{"compound": "vacant O site near the interface of orthorhombic-phase Hf0.5Zr0.5O2(100) on amorphous Al2O3", "system": "2.1 Å into orthorhombic Hf0.5Zr0.5O2 from interface 2, site bonded to 1 Hf + 2 Zr", "method": "DFT-r2SCAN", "remark": "one site in one model; the same calculation in HSE06 missed its lab check", "thermodynamic transition level (+2/+1) with respect to the valence band maximum of orthorhombic Hf0.5Zr0.5O2 [eV]": 2.72, "thermodynamic transition level (+1/0) with respect to the valence band maximum of orthorhombic Hf0.5Zr0.5O2 [eV]": 3.19, "thermodynamic transition level (0/-2) with respect to the valence band maximum of orthorhombic Hf0.5Zr0.5O2 [eV]": 4.27}
{"compound": "Hf-on-Si substitution near the interface between an orthorhombic Hf0.5Zr0.5O2(100) overlayer and amorphous SiO2", "system": "1.0 Å from interface 2 in a-SiO2, coordinated by 5 O", "method": "DFT-r2SCAN", "remark": "one site in one model; a metastable level in HSE06; involves a charge at which the stack's own anions bond to each other; the same calculation in HSE06 missed its lab check", "thermodynamic transition level (+2/+1) with respect to the valence band maximum of orthorhombic Hf0.5Zr0.5O2 [eV]": 1.19}